{"compound": "RbLuAlF7", "space_group": "Cmcm, no. 63", "method": "r2SCAN", "calculated bandgap [eV]": 6.87}
{"compound": "LiCdP", "space_group": "Pnma, no. 62", "method": "r2SCAN", "ΔHf [eV/atom]": -0.52}